Relaxed structures from a DFT study of a C dangling bond (backed by three Si) near the interface of SiO2 on the polar faces of 4H-SiC

They can include metastable forms and reference structures, such as a clean host or a free molecule. Learned potentials proposed many of the starting structures, and made any amorphous part.

A reaction's end (C91H10NO63Si120, net moment 1 μB), relaxed in r2SCAN:
285
Lattice="11.0972 0 0 -0.4268 11.089 0 -0.8096 0.6209 25.9901" pbc="T T T"
C 4.05 4.616 0.492
C 4.947 1.615 0.646
C 3.159 7.589 0.643
C 0.956 5.28 0.743
C 6.153 6.837 0.7
C 8.269 9.007 0.702
C 10.85 0.089 0.762
C 7.953 1.022 0.767
C 10.013 3.025 0.783
C 7.028 3.868 0.79
C 9.172 6.049 0.814
C 0.179 8.266 0.807
C 5.3 9.789 0.774
C 2.322 10.531 0.753
C 1.901 2.346 0.921
Si 3.621 2.871 1.234
Si 2.745 5.823 1.183
Si 5.728 5.106 1.296
Si 4.87 8.059 1.332
Si 1.892 8.794 1.349
Si 7.027 10.3 1.276
Si 1.466 0.639 1.384
Si 6.594 2.158 1.376
Si 0.612 3.542 1.392
Si 8.736 4.297 1.395
Si -0.234 6.565 1.445
Si 7.845 7.303 1.358
Si 9.979 9.479 1.381
Si 4.035 11.022 1.357
Si 9.636 1.341 1.503
C 2.745 5.819 3.133
C 3.634 2.884 3.18
C 5.723 5.095 3.199
C 7.869 7.303 3.239
C 4.873 8.053 3.217
C 1.9 8.784 3.237
C 7.029 10.294 3.196
C 4.033 11.018 3.239
C 1.464 0.632 3.276
C 9.603 1.37 3.337
C 6.592 2.137 3.255
C 0.608 3.598 3.278
C 8.733 4.339 3.268
C -0.232 6.556 3.296
C 9.995 9.502 3.263
Si 2.339 4.101 3.828
Si 4.443 6.322 3.828
Si 6.585 8.554 3.841
Si 6.167 0.412 3.868
Si 3.182 1.162 3.858
Si 0.213 1.875 3.925
Si 8.299 2.615 3.898
Si 5.31 3.373 3.86
Si 10.44 4.828 3.904
Si 7.433 5.578 3.858
Si 1.491 7.052 3.856
Si 9.575 7.789 3.895
Si 3.602 9.29 3.866
Si 0.615 10.003 3.892
Si 8.723 10.734 3.903
C 2.341 4.11 5.742
C 4.451 6.33 5.733
C 6.586 8.552 5.741
C 6.168 0.404 5.761
C 3.183 1.158 5.765
C 0.2 1.883 5.802
C 8.297 2.619 5.779
C 5.314 3.37 5.759
C 10.438 4.838 5.781
C 7.439 5.583 5.751
C 1.49 7.058 5.753
C 9.58 7.794 5.777
C 3.604 9.29 5.763
C 0.618 10.011 5.786
C 8.722 10.741 5.785
Si 1.481 0.654 6.409
Si 9.579 1.382 6.394
Si 6.586 2.126 6.387
Si 3.612 2.879 6.393
Si 0.638 3.615 6.388
Si 8.725 4.349 6.382
Si 5.728 5.1 6.37
Si 2.76 5.83 6.388
Si -0.22 6.566 6.38
Si 7.861 7.315 6.37
Si 4.881 8.054 6.376
Si 1.905 8.783 6.397
Si 10.007 9.518 6.408
Si 7.013 10.265 6.402
Si 4.034 11.013 6.396
C 7.861 7.325 8.247
C 1.478 0.662 8.3
C 9.577 1.384 8.267
C 6.581 2.119 8.27
C 3.613 2.877 8.293
C 0.643 3.62 8.268
C 8.729 4.351 8.259
C 5.726 5.106 8.254
C 2.758 5.834 8.288
C -0.214 6.575 8.257
C 4.885 8.056 8.273
C 1.906 8.789 8.288
C 10.01 9.528 8.293
C 7.014 10.272 8.295
C 4.034 11.013 8.294
Si 6.991 3.851 8.849
Si 9.161 6.109 8.839
Si 7.874 0.911 8.925
Si 4.882 1.645 8.947
Si 1.909 2.394 8.933
Si 10.038 3.1 8.86
Si 4.033 4.602 8.926
Si 1.051 5.34 8.92
Si 6.163 6.825 8.899
Si 3.188 7.559 8.925
Si 0.197 8.294 8.913
Si 8.296 9.039 8.914
Si 5.308 9.777 8.929
Si 2.331 10.516 8.924
Si -0.664 11.259 8.918
C 10.05 3.093 10.722
C 6.984 3.846 10.7
C 9.161 6.118 10.689
C 7.878 0.92 10.836
C 1.907 2.406 10.84
C 4.037 4.607 10.833
C 1.05 5.341 10.831
C 6.166 6.828 10.797
C 3.193 7.566 10.831
C 0.194 8.293 10.805
C 8.296 9.042 10.81
C 5.309 9.782 10.834
C 2.326 10.521 10.814
C -0.668 11.271 10.811
C 4.88 1.647 10.876
Si 8.732 4.353 11.116
Si 1.472 0.672 11.423
Si 5.771 5.091 11.402
Si -0.259 6.56 11.413
Si 7.881 7.298 11.405
Si 1.897 8.798 11.433
Si 10.014 9.54 11.412
Si 9.587 1.425 11.464
Si 6.606 2.161 11.463
Si 3.601 2.898 11.509
Si 0.603 3.62 11.467
Si 2.764 5.843 11.462
Si 4.901 8.06 11.474
Si 7.02 10.277 11.451
Si 4.021 10.996 11.488
C 8.739 4.34 12.841
C 1.478 0.677 13.281
C 5.815 5.082 13.283
C -0.286 6.536 13.319
C 7.9 7.273 13.305
C 1.879 8.798 13.311
C 10.017 9.56 13.283
C 7.021 10.281 13.34
C 9.586 1.456 13.442
C 6.62 2.177 13.398
C 0.566 3.627 13.421
C 2.784 5.862 13.365
C 4.919 8.059 13.417
C 4.02 10.982 13.41
C 3.584 2.921 13.473
Si 7.636 5.439 13.816
Si 8.356 2.88 13.898
Si 10.195 4.794 13.868
Si 4.553 6.303 13.929
Si 1.422 7.074 13.911
Si 9.595 7.819 13.873
Si 0.618 10.047 13.906
Si 8.729 10.784 13.939
Si 6.168 0.428 13.974
Si 3.164 1.148 13.976
Si 0.228 1.876 14.005
Si 5.348 3.414 13.975
Si 2.25 4.198 14.043
Si 6.661 8.531 13.981
Si 3.559 9.221 14.046
C 8.719 4.409 15.165
H 1.265 7.148 15.358
O 9.533 7.963 15.506
O 6.05 0.423 15.591
O 2.963 1.029 15.61
O 5.51 3.632 15.609
O 4.784 6.176 15.561
O 6.986 8.581 15.616
O 0.673 10.217 15.555
O 8.733 10.541 15.573
O 0.436 1.667 15.668
O 2.004 4.496 15.658
O 3.339 8.961 15.668
Si 8.483 9.034 16.147
Si 1.536 0.551 16.24
H 8.699 4.451 16.25
Si 5.186 4.928 16.525
Si 6.221 0.76 17.145
H 10.416 1.784 17.078
Si 2.406 5.159 17.086
O 2.452 6.774 17.104
Si 3.095 8.267 17.128
O 7.457 1.788 17.292
O 3.881 4.589 17.42
O 6.274 5.315 17.65
O 4.893 1.487 17.739
O 8.747 9.023 17.717
O 1.654 0.429 17.844
O 4.554 8.196 17.809
O 10.028 1.581 17.942
O 6.072 10.432 17.893
O 2.116 9.13 18.09
O 1.488 4.597 18.291
Si 8.607 2.19 18.352
O 8.692 3.817 18.447
O 8.935 6.534 18.638
Si 5.577 9.093 18.666
Si 8.394 8.034 18.941
Si 1.5 10.348 18.962
Si 4.576 2.243 19.14
O 6.785 8.104 19.077
Si 5.88 5.075 19.245
O 3.013 2.628 19.271
O 5.502 3.516 19.41
Si 8.686 5.123 19.405
Si 1.903 3.737 19.611
H 4.829 5.966 19.724
O 0.098 10.015 19.681
O 8.179 1.515 19.761
O 4.853 9.576 20.015
O 7.236 5.277 20.109
O 0.557 3.02 20.155
O 2.523 10.715 20.188
O 4.998 1.194 20.285
O 9.069 8.608 20.281
O 9.81 4.915 20.532
Si 4.075 10.807 20.693
O 2.461 4.735 20.797
Si -0.993 9.718 20.833
Si -0.506 3.67 21.199
Si 8.708 1.222 21.254
O 9.286 11.038 21.285
O 9.565 2.538 21.697
O 1.069 6.812 21.706
Si 1.684 5.358 22.079
O -0.269 9.064 22.131
O 7.403 0.964 22.191
O 4.543 10.739 22.247
O 0.407 4.367 22.353
Si 0.164 7.652 22.762
Si 5.683 11.576 23.064
O 9.939 6.777 23.175
O 2.566 5.554 23.432
O 5.36 1.688 23.811
H 1.834 3.119 24.026
O 8.835 4.44 24.107
O 1.093 7.828 24.08
H 0.26 2.752 24.211
O 3.986 3.663 24.204
O 2.829 1.376 24.298
O 9.632 1.959 24.283
O 5.099 5.942 24.313
O 3.899 8.101 24.28
O 6.635 8.253 24.268
O 2.303 10.002 24.316
O 8.744 10.306 24.346
O 6.206 10.685 24.296
O 0.015 11.33 24.324
Si 9.54 5.891 24.465
N 1.027 3.279 24.603
H 0.773 4.254 24.607
Si 3.667 5.17 24.583
Si 4.157 2.176 24.752
Si 5.31 7.477 24.824
Si 2.402 8.474 24.784
Si 7.315 9.654 24.837
Si 1.521 11.264 24.902
Si 9.622 11.592 24.893
Si 8.752 3.102 25.059
O -0.148 5.736 25.295
O 8.479 6.751 25.345
O 7.399 2.149 25.366
H 6.246 4.47 25.686
H -0.653 8.837 25.702
H 4.459 10.417 25.67

A reaction's end (C91H10NO63Si120, net moment 1 μB), relaxed in r2SCAN:
285
Lattice="11.0972 0 0 -0.4268 11.089 0 -0.8096 0.6209 25.9901" pbc="T T T"
C 4.057 4.624 0.514
C 4.924 1.629 0.634
C 3.158 7.601 0.632
C 10.842 0.105 0.745
C 7.95 1.033 0.746
C 1.887 2.41 0.732
C 0.95 5.297 0.743
C 6.152 6.852 0.702
C 8.268 9.016 0.697
C 2.316 10.548 0.734
C 10.006 3.042 0.779
C 7.025 3.881 0.782
C 9.167 6.062 0.818
C 0.176 8.28 0.797
C 5.294 9.803 0.771
Si 2.746 5.835 1.18
Si 1.457 0.667 1.342
Si 3.63 2.894 1.252
Si 5.731 5.121 1.298
Si 4.869 8.073 1.326
Si 1.89 8.808 1.334
Si 7.024 10.311 1.264
Si 4.028 11.037 1.347
Si 6.585 2.168 1.351
Si 0.586 3.568 1.41
Si 8.729 4.309 1.391
Si -0.239 6.583 1.443
Si 7.842 7.316 1.359
Si 9.976 9.494 1.368
Si 9.627 1.356 1.492
C 2.744 5.835 3.131
C 1.471 0.676 3.235
C 6.59 2.148 3.239
C 3.627 2.896 3.18
C 5.726 5.108 3.2
C 7.87 7.318 3.239
C 4.872 8.067 3.213
C 1.9 8.802 3.224
C 7.028 10.306 3.188
C 4.031 11.032 3.232
C 9.601 1.384 3.327
C 0.615 3.61 3.276
C 8.733 4.352 3.265
C -0.232 6.572 3.293
C 9.996 9.521 3.252
Si 2.342 4.121 3.829
Si 4.445 6.337 3.825
Si 6.585 8.568 3.837
Si 6.166 0.425 3.858
Si 3.186 1.177 3.852
Si 0.209 1.891 3.917
Si 8.296 2.628 3.89
Si 5.311 3.385 3.853
Si 10.438 4.844 3.899
Si 7.434 5.592 3.858
Si 1.491 7.07 3.851
Si 9.576 7.806 3.891
Si 3.603 9.304 3.859
Si 0.618 10.03 3.867
Si 8.722 10.748 3.894
C 2.342 4.123 5.74
C 4.452 6.341 5.731
C 1.491 7.072 5.748
C 6.587 8.564 5.738
C 6.168 0.415 5.753
C 3.183 1.17 5.758
C 0.201 1.894 5.793
C 8.297 2.629 5.772
C 5.315 3.38 5.753
C 10.44 4.849 5.776
C 7.441 5.595 5.75
C 9.582 7.808 5.773
C 3.605 9.302 5.757
C 0.62 10.031 5.766
C 8.722 10.753 5.777
Si 1.482 0.667 6.404
Si 9.579 1.393 6.388
Si 6.586 2.135 6.382
Si 3.613 2.89 6.39
Si 0.639 3.627 6.385
Si 8.726 4.359 6.379
Si 5.729 5.11 6.367
Si 2.761 5.843 6.386
Si -0.218 6.579 6.376
Si 7.863 7.327 6.367
Si 4.882 8.066 6.373
Si 1.905 8.799 6.388
Si 10.01 9.533 6.399
Si 7.013 10.277 6.397
Si 4.035 11.024 6.391
C 7.862 7.334 8.244
C 1.48 0.671 8.295
C 9.578 1.392 8.262
C 6.583 2.127 8.266
C 3.614 2.886 8.29
C 0.644 3.629 8.264
C 8.731 4.358 8.256
C 5.727 5.113 8.251
C 2.759 5.843 8.285
C -0.213 6.584 8.253
C 4.886 8.065 8.27
C 1.907 8.799 8.281
C 10.012 9.538 8.285
C 7.015 10.281 8.29
C 4.035 11.022 8.289
Si 6.993 3.859 8.846
Si 9.162 6.116 8.836
Si 7.875 0.919 8.922
Si 4.884 1.653 8.945
Si 1.91 2.402 8.931
Si 10.039 3.108 8.859
Si 4.034 4.61 8.924
Si 1.053 5.348 8.918
Si 6.164 6.833 8.896
Si 3.188 7.568 8.922
Si 0.198 8.303 8.908
Si 8.298 9.048 8.91
Si 5.309 9.786 8.927
Si 2.332 10.524 8.921
Si -0.663 11.268 8.915
C 10.052 3.097 10.721
C 6.986 3.851 10.698
C 9.163 6.122 10.685
C 7.88 0.925 10.834
C 1.909 2.412 10.838
C 4.039 4.612 10.832
C 1.052 5.346 10.829
C 6.167 6.833 10.794
C 3.194 7.571 10.829
C 0.195 8.298 10.8
C 8.298 9.048 10.806
C 5.311 9.787 10.833
C 2.329 10.526 10.811
C -0.666 11.277 10.808
C 4.882 1.653 10.875
Si 8.733 4.357 11.116
Si 1.474 0.677 11.421
Si 5.772 5.095 11.401
Si -0.256 6.564 11.41
Si 7.883 7.302 11.402
Si 1.898 8.802 11.431
Si 10.015 9.546 11.409
Si 9.589 1.428 11.464
Si 6.608 2.166 11.462
Si 3.603 2.903 11.509
Si 0.605 3.624 11.467
Si 2.766 5.847 11.465
Si 4.903 8.063 11.474
Si 7.022 10.282 11.452
Si 4.024 11 11.488
C 8.741 4.342 12.841
C 1.48 0.68 13.279
C 5.817 5.083 13.283
C -0.283 6.537 13.314
C 7.903 7.274 13.3
C 1.881 8.8 13.307
C 10.019 9.562 13.28
C 7.023 10.282 13.342
C 9.587 1.456 13.445
C 6.622 2.179 13.396
C 0.568 3.629 13.422
C 2.786 5.862 13.372
C 4.922 8.058 13.418
C 4.022 10.983 13.411
C 3.586 2.923 13.473
Si 7.638 5.441 13.815
Si 8.358 2.882 13.899
Si 10.198 4.796 13.868
Si 4.557 6.302 13.937
Si 1.423 7.076 13.912
Si 9.598 7.819 13.866
Si 0.62 10.048 13.902
Si 8.732 10.781 13.945
Si 6.171 0.43 13.977
Si 3.167 1.149 13.976
Si 0.229 1.877 14.007
Si 5.351 3.415 13.976
Si 6.664 8.53 13.98
Si 3.56 9.22 14.045
Si 2.251 4.198 14.053
C 8.721 4.411 15.166
H 1.264 7.15 15.359
O 9.54 7.953 15.498
O 0.674 10.217 15.55
O 6.057 0.435 15.594
O 2.964 1.029 15.608
O 5.516 3.626 15.609
O 4.797 6.168 15.568
O 6.99 8.57 15.615
O 8.736 10.527 15.579
O 0.438 1.666 15.669
O 2 4.484 15.67
O 3.338 8.949 15.665
Si 8.489 9.016 16.149
Si 1.537 0.549 16.238
H 8.702 4.453 16.252
Si 5.193 4.916 16.534
H 10.411 1.774 17.091
Si 2.408 5.138 17.104
O 2.457 6.754 17.102
Si 3.09 8.251 17.124
Si 6.225 0.753 17.155
O 7.45 1.793 17.315
O 3.886 4.57 17.422
O 6.282 5.287 17.664
O 8.762 8.97 17.717
O 4.889 1.459 17.757
O 4.548 8.191 17.809
O 1.23 11.508 17.84
O 10.022 1.54 17.946
O 6.089 10.413 17.878
O 2.093 9.106 18.071
O 1.503 4.59 18.327
Si 8.611 2.157 18.382
O 8.727 3.778 18.527
O 8.956 6.488 18.7
Si 5.589 9.077 18.655
Si 8.4 7.994 18.949
Si 1.49 10.326 18.949
O 6.789 8.072 19.058
Si 4.56 2.221 19.155
O 2.995 2.603 19.28
Si 5.887 5.048 19.26
O 5.491 3.493 19.421
Si 8.706 5.085 19.488
Si 1.887 3.709 19.647
H 4.837 5.945 19.73
O 0.081 10.011 19.663
O 8.17 1.44 19.767
O 4.878 9.567 20.008
O 7.232 5.24 20.142
O 0.523 3.012 20.176
O 2.525 10.665 20.17
O 4.975 1.175 20.305
O 9.062 8.588 20.286
O 9.805 4.883 20.649
Si 4.071 10.775 20.69
Si -0.99 9.691 20.829
O 2.439 4.658 20.87
Si 8.683 1.164 21.268
Si -0.514 3.61 21.283
O 9.274 10.991 21.314
O 9.526 2.482 21.711
O 1.021 6.686 21.743
H 1.406 1.075 21.858
O -0.227 9.023 22.095
O 7.371 0.917 22.199
Si 1.658 5.251 22.167
O 4.52 10.691 22.247
O 0.42 4.21 22.492
Si 0.166 7.614 22.758
Si 5.647 11.536 23.071
O 9.913 6.795 23.186
O 2.54 5.527 23.492
O 5.309 1.62 23.836
O 8.82 4.456 24.103
O 1.106 7.83 24.064
O 4.1 3.68 24.186
O 2.761 1.414 24.278
O 9.693 1.997 24.282
O 5.075 5.953 24.331
O 3.912 8.128 24.273
O 6.646 8.241 24.267
O 2.318 10.01 24.298
O 8.725 10.329 24.332
O 6.181 10.657 24.307
O 0.005 11.298 24.324
Si 9.521 5.902 24.468
H 0.898 2.588 24.636
Si 3.658 5.14 24.611
Si 4.105 2.191 24.73
Si 5.308 7.481 24.822
Si 2.411 8.479 24.768
Si 7.312 9.648 24.832
Si 1.52 11.258 24.877
Si 9.614 11.61 24.873
Si 8.777 3.112 25.044
H 0.69 4.16 24.999
O 7.428 2.14 25.344
N 1.188 3.32 25.264
O -0.164 5.76 25.296
O 8.466 6.762 25.352
H 6.244 4.492 25.677
H -0.657 8.847 25.692
H 4.454 10.43 25.667

A reaction's end (C91H10NO63Si120, net moment 1 μB), relaxed in r2SCAN:
285
Lattice="11.0972 0 0 -0.4268 11.089 0 -0.8096 0.6209 25.9901" pbc="T T T"
C 4.051 4.616 0.492
C 4.947 1.615 0.646
C 3.159 7.588 0.643
C 0.957 5.28 0.743
C 6.154 6.837 0.7
C 8.269 9.007 0.701
C 10.85 0.089 0.762
C 7.953 1.022 0.766
C 10.013 3.025 0.783
C 7.029 3.868 0.79
C 9.172 6.049 0.814
C 0.179 8.266 0.807
C 5.3 9.789 0.774
C 2.322 10.531 0.753
C 1.901 2.345 0.92
Si 3.621 2.871 1.234
Si 2.745 5.823 1.183
Si 5.728 5.106 1.296
Si 4.871 8.059 1.332
Si 1.892 8.794 1.349
Si 7.027 10.3 1.276
Si 1.466 0.639 1.384
Si 6.594 2.158 1.376
Si 0.613 3.541 1.392
Si 8.736 4.296 1.395
Si -0.234 6.565 1.445
Si 7.845 7.302 1.358
Si 9.979 9.479 1.381
Si 4.035 11.022 1.357
Si 9.636 1.341 1.503
C 2.745 5.819 3.133
C 3.634 2.883 3.18
C 5.723 5.094 3.199
C 7.869 7.303 3.239
C 4.873 8.053 3.217
C 1.9 8.784 3.237
C 7.029 10.293 3.196
C 4.034 11.018 3.239
C 1.465 0.632 3.276
C 9.603 1.37 3.337
C 6.593 2.136 3.255
C 0.608 3.598 3.278
C 8.733 4.339 3.267
C -0.232 6.555 3.296
C 9.995 9.502 3.263
Si 2.339 4.101 3.827
Si 4.444 6.322 3.828
Si 6.586 8.554 3.841
Si 6.167 0.412 3.867
Si 3.182 1.161 3.858
Si 0.213 1.875 3.925
Si 8.299 2.615 3.898
Si 5.31 3.373 3.86
Si 10.44 4.828 3.904
Si 7.433 5.577 3.858
Si 1.492 7.052 3.856
Si 9.575 7.789 3.895
Si 3.602 9.29 3.866
Si 0.615 10.003 3.892
Si 8.723 10.733 3.903
C 2.342 4.11 5.742
C 4.451 6.329 5.733
C 6.586 8.552 5.741
C 6.168 0.403 5.761
C 3.184 1.158 5.765
C 0.2 1.882 5.802
C 8.298 2.619 5.779
C 5.315 3.369 5.759
C 10.439 4.838 5.781
C 7.439 5.583 5.751
C 1.49 7.058 5.753
C 9.581 7.794 5.777
C 3.604 9.29 5.763
C 0.618 10.01 5.786
C 8.722 10.741 5.785
Si 1.481 0.654 6.409
Si 9.579 1.382 6.394
Si 6.586 2.125 6.387
Si 3.612 2.879 6.393
Si 0.638 3.615 6.388
Si 8.725 4.349 6.382
Si 5.728 5.1 6.37
Si 2.76 5.829 6.388
Si -0.22 6.566 6.38
Si 7.861 7.315 6.37
Si 4.881 8.054 6.376
Si 1.905 8.783 6.397
Si 10.008 9.518 6.408
Si 7.013 10.265 6.402
Si 4.034 11.013 6.396
C 7.861 7.325 8.247
C 1.479 0.662 8.3
C 9.577 1.383 8.267
C 6.582 2.119 8.27
C 3.613 2.877 8.293
C 0.643 3.62 8.268
C 8.729 4.351 8.259
C 5.726 5.106 8.254
C 2.758 5.834 8.288
C -0.214 6.575 8.257
C 4.885 8.056 8.273
C 1.906 8.789 8.288
C 10.01 9.527 8.293
C 7.014 10.272 8.295
C 4.034 11.013 8.294
Si 6.991 3.851 8.849
Si 9.161 6.108 8.839
Si 7.874 0.911 8.925
Si 4.882 1.645 8.947
Si 1.909 2.394 8.933
Si 10.038 3.1 8.86
Si 4.033 4.602 8.926
Si 1.051 5.34 8.92
Si 6.163 6.825 8.899
Si 3.188 7.559 8.925
Si 0.197 8.294 8.913
Si 8.296 9.039 8.914
Si 5.308 9.777 8.929
Si 2.331 10.516 8.925
Si -0.664 11.259 8.918
C 10.05 3.093 10.722
C 6.984 3.846 10.7
C 9.161 6.118 10.689
C 7.878 0.92 10.836
C 1.907 2.406 10.84
C 4.037 4.607 10.833
C 1.05 5.341 10.831
C 6.166 6.828 10.797
C 3.193 7.566 10.831
C 0.194 8.293 10.805
C 8.296 9.042 10.81
C 5.309 9.782 10.834
C 2.327 10.521 10.814
C -0.668 11.271 10.811
C 4.88 1.647 10.876
Si 8.732 4.353 11.116
Si 1.472 0.672 11.423
Si 5.771 5.091 11.402
Si -0.259 6.56 11.413
Si 7.881 7.298 11.406
Si 1.897 8.798 11.434
Si 10.014 9.54 11.412
Si 9.587 1.425 11.464
Si 6.606 2.162 11.463
Si 3.601 2.898 11.509
Si 0.603 3.62 11.467
Si 2.764 5.843 11.462
Si 4.901 8.06 11.474
Si 7.02 10.277 11.452
Si 4.021 10.996 11.489
C 8.739 4.34 12.841
C 1.478 0.677 13.281
C 5.815 5.082 13.283
C -0.286 6.536 13.319
C 7.9 7.273 13.306
C 1.879 8.798 13.311
C 10.017 9.56 13.284
C 7.021 10.281 13.34
C 9.586 1.456 13.442
C 6.62 2.177 13.398
C 0.566 3.627 13.421
C 2.784 5.862 13.366
C 4.919 8.059 13.418
C 4.02 10.982 13.41
C 3.584 2.921 13.473
Si 7.636 5.439 13.816
Si 8.356 2.881 13.898
Si 10.195 4.794 13.868
Si 4.553 6.303 13.929
Si 1.422 7.074 13.911
Si 9.595 7.819 13.873
Si 0.618 10.047 13.906
Si 8.729 10.784 13.94
Si 6.168 0.428 13.974
Si 3.164 1.148 13.976
Si 0.228 1.876 14.005
Si 5.348 3.414 13.975
Si 2.25 4.198 14.043
Si 6.661 8.531 13.981
Si 3.559 9.221 14.046
C 8.719 4.409 15.165
H 1.265 7.148 15.359
O 9.533 7.963 15.506
O 6.05 0.424 15.591
O 2.963 1.029 15.61
O 5.51 3.632 15.609
O 4.784 6.176 15.561
O 6.986 8.581 15.617
O 0.673 10.217 15.555
O 8.732 10.541 15.573
O 0.436 1.667 15.668
O 2.004 4.496 15.657
O 3.339 8.962 15.668
Si 8.483 9.034 16.147
Si 1.536 0.551 16.24
H 8.699 4.45 16.25
Si 5.185 4.928 16.526
Si 6.221 0.76 17.146
H 10.417 1.788 17.077
Si 2.406 5.159 17.085
O 2.452 6.774 17.104
Si 3.094 8.267 17.128
O 7.456 1.789 17.293
O 3.881 4.589 17.419
O 4.893 1.486 17.74
O 6.273 5.315 17.65
O 8.747 9.023 17.717
O 1.654 0.43 17.844
O 4.553 8.197 17.81
O 10.028 1.582 17.94
O 6.072 10.432 17.892
O 2.115 9.13 18.09
O 1.488 4.597 18.291
Si 8.608 2.19 18.352
O 8.691 3.817 18.449
O 8.935 6.534 18.64
Si 5.577 9.094 18.665
Si 8.394 8.035 18.941
Si 1.5 10.348 18.962
Si 4.575 2.243 19.14
O 6.785 8.104 19.076
Si 5.88 5.075 19.246
O 3.012 2.627 19.27
O 5.501 3.516 19.41
Si 8.685 5.123 19.407
Si 1.903 3.737 19.61
H 4.828 5.966 19.724
O 0.097 10.017 19.68
O 8.181 1.512 19.761
O 4.853 9.577 20.015
O 7.234 5.277 20.11
O 0.556 3.021 20.154
O 2.522 10.714 20.188
O 4.996 1.194 20.286
O 9.067 8.61 20.281
O 9.809 4.916 20.534
Si 4.075 10.807 20.694
O 2.461 4.734 20.797
Si -0.993 9.718 20.833
Si -0.507 3.671 21.199
Si 8.708 1.221 21.255
O 9.287 11.038 21.288
O 9.564 2.538 21.696
O 1.07 6.812 21.705
Si 1.684 5.357 22.079
O -0.267 9.064 22.13
O 7.403 0.964 22.191
O 4.543 10.739 22.247
O 0.407 4.367 22.353
Si 0.164 7.652 22.761
Si 5.683 11.576 23.063
O 9.939 6.777 23.175
O 2.567 5.554 23.431
O 5.36 1.687 23.811
H 1.834 3.118 24.029
O 8.836 4.44 24.107
O 1.094 7.828 24.079
H 0.259 2.754 24.209
O 3.987 3.663 24.204
O 2.828 1.376 24.298
O 9.632 1.959 24.282
O 5.099 5.942 24.313
O 3.899 8.1 24.28
O 6.636 8.252 24.268
O 2.304 10.002 24.316
O 8.744 10.305 24.345
O 6.206 10.684 24.296
O 0.016 11.329 24.324
Si 9.541 5.891 24.465
N 1.026 3.279 24.603
H 0.774 4.255 24.609
Si 3.667 5.17 24.583
Si 4.157 2.175 24.752
Si 5.31 7.476 24.824
Si 2.402 8.473 24.784
Si 7.315 9.653 24.837
Si 1.522 11.264 24.902
Si 9.622 11.592 24.893
Si 8.753 3.102 25.058
O -0.147 5.736 25.295
O 8.481 6.752 25.344
O 7.399 2.149 25.365
H 6.246 4.47 25.686
H -0.653 8.836 25.702
H 4.459 10.417 25.67
